Simulation summary

rev-vdW-DF2 run on ZnCdTe2 in Pmn21 finished: energy of mixing from ZnTe and CdTe in the P42/mnm structure = 2.508 meV/atom